Formula  Symmetry  Case  Functional  Result
MgBe₂MoO₆ (magnesium beryllium molybdenum oxide)  R-3  (01-12) surface plane  band alignment in G0W0 (on r2SCAN's bands)  G0W0 ionization potential 9.00 eV; one-shot GW electron affinity at the most stable facet 4.99 eV
InBr₂F(001) surface  C2/m  -  band alignment (HSE06, as a correction to r2SCAN+rVV10)  lower of the HSE06 electron and hole injection barriers from GaAs -0.33 eV; E_CBM − E_CBM(GaAs) at the HSE06 level -0.33 eV; HSE06 valence band offset (hole barrier) from GaAs 2.78 eV